Computed values

InSbTe in P-3m1, trigonal
functional: r²SCAN+rVV10
atomic volume: 35.4 Å³ per atom